Simulation summary

Compound, Symmetry, System, Method, Se off-site displacement Δr [angstrom]
β-Ga2O3, C2/m, "Se-on-O substitution, O site (CN = 3, two octahedral Ga neighbors), charge state 0", DFT (r2SCAN), 0.48